tricobalt tellurate (#148) was studied in CHGNet 0.3.0 (machine-learned potential) (remark: doubtful: it relaxed to a cell whose proportions differ from the given one's by over 8%), where its bulk modulus B_0 equals 73 GPa.
Hg2MgZn3Se6 (Cc) was studied in PET-MAD-S 1.6 (machine-learned potential), where its bulk modulus B_0 equals 53 GPa.
PbSi7C8 (R3m) was studied in PET-OMAD-S (machine-learned potential), where its bulk modulus B_0 equals 194 GPa.
Within rVV10, Sc₂Ge₂Te₅ (#164) is found to have a bulk modulus B_0 of 36 GPa.
Within SevenNet-0 (machine-learned potential), B2 ruthenium aluminide (#221) is found to have a bulk modulus B_0 of 177 GPa. As measured, it has a bulk modulus of 208 GPa.
Within PBE, antiperovskite Mn₃GaC is found to have a bulk modulus B_0 of 213 GPa.
In₂BP₂As (#119) was studied in PBEsol, where its bulk modulus B_0 equals 80 GPa.
CdSnZn₂O₄ (#12) was studied in SevenNet-l3i5 (machine-learned potential), where its bulk modulus B_0 equals 91 GPa.
Within r2SCAN+rVV10, copper tantalum selenide (#215) is found to have a bulk modulus B_0 of 41 GPa.
Within PBEsol, ordered CaTe₀.₇₅Se₀.₂₅ (#221) is found to have a bulk modulus B_0 of 43 GPa.
Sn3S2Se4 (R3) was studied in PBE+D3(BJ), where its bulk modulus B_0 equals 35 GPa.
Within PBEsol, Fe₂Co₃Pd₃ (#69) is found to have a bulk modulus B_0 of 207 GPa.